Computed values

crystal  symmetry  case  theory  result  experimental value
Sr2NiNbO6  Fm-3m  double counting: following, bands: pbesol, kelvin: 1200  PBEsol+DMFT at 1200 K, paramagnetic  calculated paramagnetic-phase band gap from dynamical mean-field theory 0.0 eV; effective mass enhancement from dynamical mean-field theory 2.02; γ per formula unit (DMFT) 19.8 mJ/(mol K²); largest long-lived local moment along one axis in paramagnetic DMFT 0.91 Bohr magnetons; largest unscreened (instantaneous) local moment along one axis within DMFT 1.392 Bohr magnetons  -
Ti$_{3}$CO  C2/c  -  PBEsol+DMFT at 600 K with a fixed double counting, paramagnetic  calculated paramagnetic-phase band gap from dynamical mean-field theory 0.0 eV; effective mass enhancement from dynamical mean-field theory 1.21; γ per formula unit (DMFT) 9.8 mJ/(mol K²); equal-time local moment from DMFT 1.59 Bohr magnetons; long-lived local magnetic moment (DMFT) 0.14 Bohr magnetons  -
FeCo4Al3  P4/mmm  -  r2SCAN+DMFT at 600 K with a fixed double counting, paramagnetic  calculated paramagnetic-phase band gap from dynamical mean-field theory 0.0 eV; largest unscreened (instantaneous) local moment along one axis within DMFT 2.74 Bohr magnetons; largest long-lived local moment along one axis in paramagnetic DMFT 2.50 Bohr magnetons  -
MnPd$_{5}$  P-62m  double counting: fixed, kelvin: 600  r2SCAN+DMFT at 600 K with a fixed double counting, paramagnetic  calculated paramagnetic-phase band gap from dynamical mean-field theory 0.0 eV; largest long-lived local moment along one axis in paramagnetic DMFT 4.20 Bohr magnetons; largest unscreened (instantaneous) local moment along one axis within DMFT 4.27 Bohr magnetons  -
SrNi$_{2}$As$_{4}$  Fddd  -  PBEsol+DMFT at 600 K with a fixed double counting, paramagnetic  calculated paramagnetic-phase band gap from dynamical mean-field theory 0.0 eV; effective mass enhancement from dynamical mean-field theory 1.23; γ per formula unit (DMFT) 7.9 mJ/(mol K²); largest unscreened (instantaneous) local moment along one axis within DMFT 0.98 Bohr magnetons; largest long-lived local moment along one axis in paramagnetic DMFT 0.08 Bohr magnetons  -
Ti$_{2}$NbSi  Cmcm  -  r2SCAN+DMFT at 600 K with a fixed double counting, paramagnetic  calculated paramagnetic-phase band gap from dynamical mean-field theory 0.0 eV; effective mass enhancement from dynamical mean-field theory 1.15; equal-time local moment from DMFT 1.717 Bohr magnetons; long-lived local magnetic moment (DMFT) 0.09 Bohr magnetons  -
FeCo$_{7}$  Fm-3m  -  r2SCAN+DMFT at 600 K with a fixed double counting, paramagnetic  calculated paramagnetic-phase band gap from dynamical mean-field theory 0.0 eV; largest unscreened (instantaneous) local moment along one axis within DMFT 2.33 Bohr magnetons; largest long-lived local moment along one axis in paramagnetic DMFT 1.70 Bohr magnetons  -
Mn$_{4}$Al$_{3}$  C2/m  -  PBEsol+DMFT at 600 K with a fixed double counting, paramagnetic  calculated paramagnetic-phase band gap from dynamical mean-field theory 0.0 eV; equal-time local moment from DMFT 3.256 Bohr magnetons; long-lived local magnetic moment (DMFT) 2.93 Bohr magnetons  -
MAX-phase Nb$_{2}$GaC  -  -  PBEsol+DMFT at 600 K with a fixed double counting, paramagnetic  calculated paramagnetic-phase band gap from dynamical mean-field theory 0.0 eV; effective mass enhancement from dynamical mean-field theory 1.08; γ per formula unit (DMFT) 4.5 mJ/(mol K²); largest unscreened (instantaneous) local moment along one axis within DMFT 1.70 Bohr magnetons; largest long-lived local moment along one axis in paramagnetic DMFT 0.08 Bohr magnetons  -
HfTa$_{2}$N  P4/nmm  -  PBEsol+DMFT at 600 K with a fixed double counting, paramagnetic  calculated paramagnetic-phase band gap from dynamical mean-field theory 0.0 eV; effective mass enhancement from dynamical mean-field theory 1.06; γ per formula unit (DMFT) 6.4 mJ/(mol K²); largest unscreened (instantaneous) local moment along one axis within DMFT 1.68 Bohr magnetons; largest long-lived local moment along one axis in paramagnetic DMFT 0.11 Bohr magnetons  -
NbMnP  Pnma  -  r2SCAN+DMFT at 600 K with a fixed double counting, paramagnetic  calculated paramagnetic-phase band gap from dynamical mean-field theory 0.0 eV; largest unscreened (instantaneous) local moment along one axis within DMFT 2.21 Bohr magnetons; long-lived local magnetic moment (DMFT) 1.20 Bohr magnetons  -
Mn3GaN  Pm-3m  double counting: fixed, bands: pbesol, kelvin: 600  PBEsol+DMFT at 600 K with no U on the anions and a fixed double counting, paramagnetic  calculated paramagnetic-phase band gap from dynamical mean-field theory 0.0 eV; largest long-lived local moment along one axis in paramagnetic DMFT 2.79 Bohr magnetons; largest unscreened (instantaneous) local moment along one axis within DMFT 3.17 Bohr magnetons  -
GdNi4Si  Cmmm  -  r2SCAN+DMFT at 600 K with a fixed double counting, paramagnetic  calculated paramagnetic-phase band gap from dynamical mean-field theory 0.0 eV; effective mass enhancement from dynamical mean-field theory 1.23; γ per formula unit (DMFT) 9.8 mJ/(mol K²); largest unscreened (instantaneous) local moment along one axis within DMFT 0.98 Bohr magnetons; largest long-lived local moment along one axis in paramagnetic DMFT 0.05 Bohr magnetons  -
TaMn$_{2}$B$_{4}$  Immm  double counting: fixed, kelvin: 600  r2SCAN+DMFT at 600 K with a fixed double counting, paramagnetic  calculated paramagnetic-phase band gap from dynamical mean-field theory 0.0 eV; largest unscreened (instantaneous) local moment along one axis within DMFT 2.36 Bohr magnetons  -
hexagonal Mn5Si3  P63/mcm  -  PBEsol+DMFT at 600 K with a fixed double counting, paramagnetic  calculated paramagnetic-phase band gap from dynamical mean-field theory 0.0 eV; largest unscreened (instantaneous) local moment along one axis within DMFT 3.04 Bohr magnetons; long-lived local magnetic moment (DMFT) 2.63 Bohr magnetons  band gap 0 eV (metallic, no gap)
Zr6Pd7Al16  Fm-3m  u: 2.0, j: 0.7, double counting: fixed, bands: pbesol, kelvin: 600  PBEsol+DMFT at 600 K with U = 2 eV, J = 0.7 eV and a fixed double counting, paramagnetic  calculated paramagnetic-phase band gap from dynamical mean-field theory 0.0 eV; effective mass enhancement from dynamical mean-field theory 1.00; γ per formula unit (DMFT) 21.6 mJ/(mol K²); largest long-lived local moment along one axis in paramagnetic DMFT 0.00 Bohr magnetons; largest unscreened (instantaneous) local moment along one axis within DMFT 0.786 Bohr magnetons  -